Simulation summary

[rev-vdW-DF2] reaction IrCp(CO)2* → IrCp(CO)* + CO* on Ir(111) precovered with 3.7 NH per nm², 1.61 nm² surface supercell (remark: the layer has a lower arrangement that the search missed; the search may have missed a lower arrangement of the layer): Ir-C distance in the transition state (breaking bond) = 3.42 Å, magnitude of the transition state's imaginary frequency (rigid slab) = 162 cm-1, net Bader charge on the adsorbate in the transition state = -0.48 e, zero-point correction to the forward barrier = -0.02 eV
[rev-vdW-DF2] clean Pt(111), ordered monolayer of the phosphonic acid C6H2F5O3P (R-PO(OH)2 → RPO3H* + ½ H2, R = pentafluorophenyl), coverage 3.75 molecules nm⁻², 2 per surface cell (remark: this kind of calculation missed its lab check; such changes were mostly too negative; includes a rearrangement of the surface): change in work function on coating = -0.49 eV
[r²SCAN+rVV10 + harmonic transition-state theory on rescaled r²SCAN geometries and vibrations] vanadium disilicide (P6_222), P_i diffusion, P kicks out Si and occupies its site en route, parallel to [001], the direction of fastest transport (remark: not checked against measurements; one saddle of the network is mostly a move of host atoms, with an assumed prefactor; a lower path may have been missed; most of the impurity would be trapped at vacancies, so a measured diffusivity would be lower): log10 of the diffusivity in m²/s (100 °C) = -25.7, log10 of the diffusivity in m²/s (400 °C) = -16.8, log10 of the diffusivity in m²/s (800 °C) = -12.8, activation energy of diffusion (Arrhenius slope at 400 °C) = 1.46 eV, log10 of the diffusion prefactor D0 in m²/s (400 °C) = -5.9
[r²SCAN+rVV10] N,Cl-codoped tetragonal ZrO2 (P42/nmc) with anion-site fractions of 3.12% N and 3.12% Cl, no applied stress or strain, modeled with a Zr32O60N2Cl2 cell (remark: the tetragonal cell is distorted, and is tetragonal only on average): mean Born effective charge of Zr = 5.38 e, mean Born effective charge of O = -2.71 e, mean Born effective charge of Cl = -1.23 e, mean Born effective charge of N = -3.35 e
[r²SCAN+rVV10] clean AlN(10-10), reaction Ga(CH3)3(g) → Ga(CH3)2* + CH3* (dissociative adsorption; Ga(CH3)2 goes to the N atom and CH3 to the Al atom) at two top atoms that face each other across a trough (bare Al and bare N), 1.23 nm² cell (remark: this method missed its lab check on barriers; a higher saddle may lie on the way; the saddle covers only a later part of the step; the saddle may be that of another motion): activation barrier (from the start of the path) = 0.06 eV, transition-state energy (relative to the separated reactants) = -2.04 eV
[r²SCAN ΔSCF on r²SCAN+rVV10 geometries] ZrO2(-111) (monoclinic, hydroxylated, bridging OH at 4.5 nm⁻²), O atom (bonded to H and C, and to Zr of the surface; donating an H bond to O) of intact adsorbed BuOH, adsorption density 0.75 nm⁻² (remark: its lab check passed, but had no case like this; a bond of the surface opens): core-level O 1s binding energy (from the vacuum level of the adsorbate-free surface, calibrated to one measured line) = 537.13 eV, core-level O 1s binding-energy shift (relative to the substrate's own line) = 2.47 eV, initial-state part of the O 1s shift (relative to the substrate's own line) = 1.31 eV, final-state (screening) part of the O 1s shift (relative to the substrate's own line) = 1.16 eV
[r²SCAN ΔSCF on r²SCAN+rVV10 geometries] bare GaN(10-10), surface Ga atom (bonded to 3 N, and to N of the adsorbate; level with the adsorbate-free surface's top heavy atom) beside reacted SiH3(NiPr2) (split into C6H16NSi (on Ga and N) and H (on Ga)), coverage 1.01 per nm² (remark: its lab check passed, but had no case like this; other products may be lower): core-level Ga 2p3/2 binding-energy shift (relative to the substrate's own line) = 0.43 eV, initial-state part of the Ga 2p3/2 shift (relative to the substrate's own line) = 0.38 eV, final-state (screening) part of the Ga 2p3/2 shift (relative to the substrate's own line) = 0.05 eV
[rev-vdW-DF2] clean Mo(110), band of the C-H stretch of CH3 bonded to Mo and Si (the lower in wavenumber of 2 such; 2 modes per cell) at the reacting site before the step Cl* + SiMe3* → SiMe3Cl (earlier: SiMe3Cl dissociates at its bond to Cl), 1.1 nm² supercell (remark: not checked against measurements): infrared intensity (per cell, field normal to the surface) = 0.4 km/mol
[DFT-r2SCAN] substitutional S at an Al site of the coincidence interface joining Al-terminated θ-phase CuAl2(001) to Ta-terminated WC-structured TaN(0001), 1 solute per 1.08 nm², 3:15 surface unit cell match, twist angle 15°, TaN strain 0.1% and -3.7% (remark: this method missed its lab check; an idealized interface, with no sites tried inside the TaN; the host has moments that may be an artifact; the conductor would break within itself first; the fracture surfaces are metastable): Rice-Wang change in the work of separation per solute atom (negative if embrittling) (solute on the TaN fracture surface) = -3.44 eV, change in the work of separation per area (solute on the TaN fracture surface) = -0.51 J/m²
[ωB97M-V/SMD//B3LYP-D4] third transition state in the aqueous cleavage of the Si-O bond of Si(OH)3-OSi(CH3)3 (a cluster model of a silylated oxide or low-k film) by water, 3 further explicit waters, in pure water, associative path; at this point: Si-O breaks: Si-O Wiberg bond order (bond to the leaving group) = 0.22, intrinsic atomic orbital charge on the central Si = 1.90 e, intrinsic atomic orbital charge on the leaving O = -0.85 e
[PBEsol on HSE06 geometries] beta-Ga2O3 (C2/m), Mg on Ga's site next to Sn on Ga's site, charge +1, spin 1/2, on the Ga site with 6 O at a mean 2.00 Å and the Ga site with 6 O at a mean 2.00 Å, about C1 symmetry, nucleus: Mg with 6 O at 1.98 to 2.12 Å, part of the defect, 2.12 Å from the atom with the most spin: quadrupole coupling eQVzz/h of ²⁵Mg = 5.38 MHz, net spin on the atom (in its Voronoi cell) = -0.003 electrons
[RPBE on rescaled rev-vdW-DF2 geometries] scandium substituted for one silicon atom 2.1 Å beneath the scandium-terminated (010) surface of ScSi, in the c < a < b setting, Sc leaves the lattice site during relaxation (remark: the same calculation in rev-vdW-DF2 missed its lab check on pure metals; a host atom moved far off its site; reference state: run without spin, though it may be magnetic): segregation energy (from the like site 5.4 Å deep, negative if this site is favored) = -0.30 eV
[rev-vdW-DF2] CHF3 adsorbed on the clean Al(111) surface, molecularly adsorbed at 0.91 per nm² (remark: the same calculation in r2SCAN+rVV10 missed its lab check): adsorption energy (negative if bound) = -0.15 eV
[r²SCAN with a full core hole] amorphous InGaZnO4 (cooled at 270 K/ps), O atom (neighbours Ga at 1.85 Å (which has 4 O), Ga at 1.90 Å (4 O), Ga at 1.98 Å (5 O)), defect-free, quenched sample 6, 1 eV broadening, energy scale calibrated to ZnO's measured peak (remark: not checked against measurements; a learned potential made the glass): peak cross-section of the O K-edge absorption (1st of 4 peaks) = 1.24 Mb, peak cross-section of the O K-edge absorption (2nd of 4 peaks) = 1.12 Mb, peak cross-section of the O K-edge absorption (3rd of 4 peaks) = 0.86 Mb, peak cross-section of the O K-edge absorption (4th of 4 peaks) = 0.38 Mb
[r²SCAN+rVV10] isolated manganese adatom on the (0001) surface of ruthenium subjected to 1.5% tensile biaxial strain: distance to the nearest Ru atom (at its lowest site) = 2.54 Å, height above the clean surface's outermost atom (at its lowest site) = 1.93 Å, Bader charge (at its lowest site) = 0.58 e, magnitude of its Hirshfeld spin moment (at its lowest site) = 4.41 μB, energy in the hcp hollow less that in the fcc hollow = -0.156 eV
[DFT-r2SCAN] metallic rhodium (Fm-3m), brittle cleavage along a (111) sheet of Sb solutes occupying Rh lattice sites, 1 Sb per 4 primitive in-plane unit cells (planar density 4.0 × 10¹⁴ cm⁻²), electrically neutral cell, fracture plane between layers initially 2.19 Å apart (remark: not checked against measurements): relaxed work of separation (both faces together) = 3.56 J/m²
[r²SCAN ΔSCF on r²SCAN+rVV10 geometries] Si0.5Ge0.5(100)-p(2×2) (clean, asymmetric-dimer model), surface Ge atom (bonded to 2 Si and Ge, and to Al of the adsorbate; 0.4 Å below the adsorbate-free surface's top heavy atom) beside reacted AlMe2Cl (split into CH3AlCl (on Ge and Si) and CH3 (on Si)), adsorption density 0.82 nm⁻² (remark: its lab check passed, but had no case like this; one random arrangement of the alloy; a 3p hole stands in for the 3d one; other products may be lower): core-level Ge 3d5/2 binding energy (from the vacuum level of the adsorbate-free surface, calibrated to one measured line) = 34.01 eV, core-level Ge 3d5/2 binding-energy shift (relative to the substrate's own line) = 0.09 eV, initial-state part of the Ge 3d5/2 shift (relative to the substrate's own line) = 0.05 eV, final-state (screening) part of the Ge 3d5/2 shift (relative to the substrate's own line) = 0.04 eV
[DFT-r2SCAN] amorphous In-Zn-O with In:Zn = 1:3, O atom (bonded to 4 Zn; 3.49 Å from the defect) at interstitial H (charge +1; as a hydroxyl; nearest metals Zn at 2.3 Å, Zn at 2.4 Å, Zn at 2.5 Å, Zn at 2.8 Å and In at 3.3 Å) (remark: such values missed their lab check; a learned potential made the glass; includes a lasting rearrangement of the glass): quadrupole coupling C_Q of ¹⁷O = 1.94 MHz, field-gradient asymmetry η = 0.70
[RPBE on r²SCAN geometries] tantalum disilicide (P6_222), indium impurity atoms dissolved, element-rich limits at μ_i = μ_i(pure element) or where a vacancy formation energy reaches zero, other compounds neglected (remark: not checked against measurements): equilibrium activation energy of diffusion as an interstitial, from its most stable site (Ta-rich) = 6.35 eV, equilibrium activation energy of diffusion as an interstitial, from its most stable site (Si-rich) = 5.69 eV
[DD-PBE0 on HSE06 geometries] alpha-aluminium oxide, Ni interstitial, charge +2, spin 1, about S6 symmetry, nucleus: Al with 6 O at 1.81 to 2.08 Å, 2.83 Å from the atom with the most spin, mean of 6 alike (remark: the sign means little, as η is near 1): quadrupole coupling eQVzz/h of ²⁷Al = -2.53 MHz
[r²SCAN on r²SCAN+rVV10 geometries] bare β-Si3N4 (0001) surface, surface Si atom (bonded to 3 N, and to C of the adsorbate; 0.3 Å below the adsorbate-free surface's top heavy atom) beside reacted Mo(CO)6 (split into C5MoO5 (on N and Si) and CO (on N and Si)), adsorption density 0.67 nm⁻² (remark: the surface is metastable, as it has a lower form; other products may be lower): Bader charge of Si (ground state) = 2.90 e, Bader charge of Si (with the core hole, counting its charge) = 2.44 e
[PBE0-D3(BJ)//ωB97X-D3(BJ)] gas-phase dissociative ionization e⁻ + Hf(OMe)4(PMe3) → Hf(OMe)3(PMe3)⁺ + OCH3 + 2 e⁻ (remark: not checked against measurements): thermochemical threshold energy at 0 K = 8.66 eV
[DFT (LDA)] perovskite modification of KTaO3, (111) film at 0% biaxial strain, space group Pm-3m (remark: not checked against measurements): strain energy relative to the stress-free cell = 0.0 meV per formula unit, mean in-plane stress (positive if tensile) = 0.0 GPa
[r²SCAN molecular dynamics] antimony tritelluride, struck Te lattice atom, tetradymite structure, primary knock-on atom coordinated by 3 Sb, 140-atom simulation cell at 0 K with the r2SCAN+rVV10 lattice, Miller-Bravais recoil direction [0.09 0.91 -1 0.08], 16° from the nearest bond direction, straight-line path passing 0.8 Å from the Sb atom 2.9 Å ahead, single 17.2 eV recoil event: distance of the struck atom from its site (at 7.4 fs) = 0.38 Å, distance of the struck atom from its site (at 11.89 fs) = 0.60 Å, distance of the struck atom from its site (at 16.55 fs) = 0.82 Å, distance of the struck atom from its site (at 24.46 fs) = 1.15 Å, distance of the struck atom from its site (at 35.33 fs) = 1.41 Å, distance of the struck atom from its site (at 53.07 fs) = 1.61 Å
[r²SCAN+rVV10] a single Pt adatom on monolayer MoSe2 (remark: this method missed its lab check on barriers): hopping diffusion barrier in the easiest direction = 0.676 eV
[rev-vdW-DF2] Si(100)-(2×1), with one NH2 and one H on each dimer, and every NH2 on the same side of the row, band of the antisymmetric N-H stretch of NH2 bonded to Si (the lower in wavenumber of 2 such; one mode per cell) at the reacting site after the step N-H* + MoO2Cl2 → N-MoO2Cl* + HCl, 1.2 nm² cell (remark: not checked against measurements; the product may have lower forms): infrared intensity (per cell, field normal to the surface) = 2.0 km/mol
[PBEsol on rescaled r²SCAN geometries] one additional B atom incorporated in an amorphous W2N matrix, single cell, highest saddle along the lowest-barrier percolating path, neighbours W at 1.99, 2.09, 2.16, 2.21 Å, no ZPE (remark: not checked against measurements; for H in metallic glasses such barriers are mostly above the measured ones; a learned potential made the glass): activation energy of permeation (per atom, from α-rhombohedral B) = 2.04 eV
[DFT-r2SCAN] amorphous Ga-Zn-O with Ga:Zn = 5:1, Ga atom (bonded to 5 O; to 4 O without the defect; 1.83 Å from the defect) at an O vacancy with one H 3.9 Å away (charge +1; as H on metal; the missing O was bonded to 3 Ga; the metals nearest to the vacant site are Ga at 1.8 Å, Ga at 2.1 Å, Ga at 2.4 Å, Ga at 2.9 Å and Ga at 3.2 Å) (remark: such values missed their lab check; a learned potential made the glass): quadrupole coupling C_Q of ⁷¹Ga = -11.4 MHz, field-gradient asymmetry η = 0.60
[HSE06 on r²SCAN geometries] amorphous oxide with a metal composition of In:Ga:Zn = 2:1:2, H atom (of a hydroxyl; nearest O at 1.000 and 1.70 Å; its O has Ga at 1.82 Å (which has 4 O), Zn at 1.99 Å (4 O)) at interstitial H (charge -1; as a hydroxyl; nearest metals Ga at 2.3 Å, Zn at 2.4 Å, In at 2.9 Å, Zn at 3.1 Å and In at 3.3 Å) (remark: such values missed their lab check, which had only other elements; a learned potential made the glass; the structure isn't a minimum in HSE06; metals trap two of the electrons, and in HSE06 such forms are almost never as stable as charge +1; includes a lasting rearrangement of the glass): quadrupole coupling C_Q of ²H = 0.194 MHz, field-gradient asymmetry η = 0.17
[RPBE//rev-vdW-DF2] AlClI adsorbed on Al/Cu-terminated η2-CuAl(001) (axes b < c < a) (remark: the same calculation in rev-vdW-DF2 missed its lab check): formation energy (against Al(s), HCl(g), HI(g) and H2(g)) = -2.56 eV
[PBE0-D3(BJ)/SMD//B3LYP-D4] aqueous cleavage of the Si-P bond of SiH2(OH)-PH2 (a cluster model of phosphorus-doped silicon) by acid hydrolysis with H3O⁺, extra explicit H2O: 3, etchant: 1 mol/L, pathway: direct, no adduct (remark: this method missed its lab check; the change with temperature is unreliable; probably too high, as the hydronium must stay beside the bond): log10 of the Eyring rate per bond in s⁻¹ (80 °C, 1 mol/L of etchant) = 1.7, log10 of the Eyring rate per bond in s⁻¹ (160 °C, 1 mol/L of etchant) = 2.1
[r²SCAN on HSE06 geometries] bixbyite indium sesquioxide (Ia-3), P at the O position, charge +2, spin 1/2, about C1 symmetry, nucleus: O with 1 P at 1.61 Å and 2 In at 2.25 to 2.26 Å, 1.61 Å from the atom with the most spin (remark: this charge is never the stable one): quadrupole coupling eQVzz/h of ¹⁷O = 6.15 MHz, net spin on the atom (in its Voronoi cell) = 0.106 electrons